In1 Li2 Pr1 in Fm$\bar{3}$m, cubic was studied in DFT (PBEsol), where its K$_0$ equals 39 GPa.
ordered HfSnS$_{3.5}$Se$_{0.5}$ in P3m1, trigonal was studied in PET-OMAD-S+D3(BJ) (machine-learned potential), where its K$_0$ equals 47 GPa.
Ag2ScAlS2Te2 in C2 was studied in PET-MAD-S 1.6 (machine-learned potential), where its K$_0$ equals 48 GPa.
Within DFT (PBEsol), Al3 Cu1 Sc2 in P3m1, trigonal is found to have a K$_0$ of 86 GPa.
As8 Hf3 Sc5 in R$\bar{3}$m, rhombohedral was studied in SevenNet-l3i5 (machine-learned potential), where its K$_0$ equals 92 GPa.
Within r2SCAN meta-GGA, Mo3 Nb3 Ni2 in P4mm, tetragonal is found to have a K$_0$ of 211 GPa.
NaTlGeF6 in F-43m was studied in PET-MAD-S 1.6 (machine-learned potential), where its K$_0$ equals 35 GPa.
Within PET-OMat-S (machine-learned potential), Ca2 Mg1 Mo1 O6 in C2/m, monoclinic is found to have a K$_0$ of 131 GPa.
Bi1 S4 Tl2 Y1 in P2/m, monoclinic (same cell size and shape as K$_2$YBiS$_4$) was studied in PET-OMAD-S (machine-learned potential), where its K$_0$ equals 46 GPa.
Bi2 Li1 O6 Os1 in R3, rhombohedral was studied in SevenNet-0 (machine-learned potential), where its K$_0$ equals 53 GPa.
Within SevenNet-l3i5 (machine-learned potential), Ni2CoAl5 in Imm2 is found to have a K$_0$ of 150 GPa.
Li4Zn3 in P6/mmm was studied in WC, where its K$_0$ equals 46 GPa.